GGA-PBEsol gives AlGaIn₂O₆ in P-6m2 (under biaxial strain of +1% in the (11-20) plane) a static dielectric constant κ of 12.